Calculated properties

Q: What does DFT (PBEsol) give for monoclinic Mg2ZnO3 [C2/m] ((001) in-plane biaxial strain of -2%)?
A: The maximum distance from Mg to its first-shell neighbors is 2.127 Å and the ε⊥ (normal to the (001) plane) is 1.483 %.

Task: estimate the DFT (PBE) result for orthorhombic PbSnSTe [Pmmn].
Answer: unit-cell parameter a 4.360 Å, cell length b 6.246 Å, lattice parameter c 8.770 Å, mass per unit volume 6.752 g/cc and mean distance to the closest neighbouring atom 2.993 Å

Task: estimate the DFT (PBE) result for defect chalcopyrite CdAl2Te4.
Answer: calculated smallest valence-to-conduction band gap at the same k-point 1.615 eV

Task: estimate the GLLB-SC result for orthorhombic Cd3ZnF8 [Cmmm] (remark: doubtful).
Answer: hole effective mass mh* harmonically averaged over directions 2.064 m0

Q: What does DFT (PBE) give for rhombohedral Mg3Zn2O5 [R-3m] (+3% strain along the [0001] axis, no transverse cell relaxation)?
A: The calculated smallest valence-to-conduction band gap at the same k-point is 2.728 eV.

Q: What does DFT (PBE) give for monoclinic InGaP2 [Cm]?
A: The formation energy per atom is -0.29 eV per atom.

As measured, MnSb (P63/mmc) has a saturation moment per atom of 1.76 μB (0 K).
Q: What does LAK give for NiAs-type MnSb [P63/mmc]?
A: The net magnetization is 1.78 μB per atom.

Task: estimate the PET-OMAD-S (machine-learned potential) result for hexagonal AgCuN [P63/mmc] (P63mc symmetry prior to optimization).
Answer: atomic volume 12.4 Å³/atom

Q: What does MACE-MPA-0 (machine-learned potential) give for rhombohedral Li2SbNbO6 [R-3] (uniaxial [0001] strain of +0.75%) (remark: without LO-TO splitting)?
A: The highest-frequency Γ mode without LO–TO splitting is 798 cm-1.

Q: What does DFT (PBE) give for tetragonal Bi2BAlO6 [P4/mmm]?
A: The atomic volume is 10.2 Å³/atom.

Q: What does HSE06 hybrid DFT give for rhombohedral Sc3Ga3WO12 [R3]?
A: The calculated energy band gap is 4.63 eV.

Q: What does WC give for trigonal Cu2AlGaO4 [P-3m1] ((0001) in-plane biaxial strain of -2%)?
A: The calculated smallest valence-to-conduction band gap at the same k-point is 1.980 eV.

Task: estimate the DFT (PBEsol) result for tetragonal Pb3Zr2Te7 [I4/mmm] (remark: doubtful).
Answer: lattice parameter c 25.82 Å

Q: What does HSE06 hybrid DFT give for trigonal In2Ga2Se3Te [P3m1] ((0001) in-plane biaxial strain of +1.5%) (remark: doubtful: the step to a band edge, which was taken from another method's bands, may not hold here)?
A: The calculated smallest valence-to-conduction band gap at the same k-point is 0.443 eV.

Task: estimate the DFT (PBE) result for cubic lead hafnate (initialized in Pm-3m symmetry).
Answer: formation energy per atom -2.53 eV per atom

Task: estimate the PET-OMat-S (machine-learned potential) result for HgZnSSe [P4/mmm] (remark: without LO-TO splitting).
Answer: highest-frequency Γ mode without LO–TO splitting 181 cm-1